DFT results

Crystal & Space group & Case & Theory & Remark & Result \\
\hline
wurtzite Al$_{0.75}$Sc$_{0.25}$N with Zn on 8.33% of the cation sites and O on 8.33% of the anion sites & - & stress-free, one quasi-random Al32Sc12Zn4N44O4 cell & HSE & not checked against measurements & lattice constant a 3.230 Å; cell length c 5.016 Å \\
amorphous In-Ga-Zn oxide (In:Ga:Zn = 1:2:1) & - & Ga atom (neighbours O at 1.78, 1.79 and 1.89 Å; nearest metal Zn at 2.73 Å; 1.83 Å from the defect) at an O vacancy holding one H (charge 0; as H on metal; the missing O was bonded to 1 In and 2 Ga; nearest metals In at 1.5 Å, Ga at 1.8 Å, Zn at 2.3 Å, Ga at 2.8 Å and Zn at 3.7 Å) & LAK on r2SCAN geometries & not checked against measurements; a learned potential made the glass; the isotropic part lacks core polarization; this form is never the stable one in HSE06 & ⁶⁹Ga isotropic hyperfine coupling constant 444 MHz; ⁶⁹Ga hyperfine tensor principal component with the smallest absolute value 390 MHz; principal value of A(⁶⁹Ga) with the second-largest magnitude 395 MHz; largest-magnitude principal value of the ⁶⁹Ga hyperfine tensor 546 MHz \\
diamond-cubic Ge & Fd-3m & Pt on Ge's site, net spin 0 μB at charge 0 and 1 μB at charge -1 & HISS & the spin is unsure; the carrier changes its orbital on the way; from an extrapolated curve; such barriers missed their lab check, and real ones can be far lower & height of the crossing point above the initial-state minimum in the configuration coordinate diagram, electron capture at q = 0 0.37 eV \\
GeH$_2$(NCO) + H⁺ dissociation channel of isolated GeH$_3$(NCO)⁺ & - & - & ωB97M-V//ωB97X-D3(BJ) & not checked against measurements & dissociation energy at 0 K 6.57 eV \\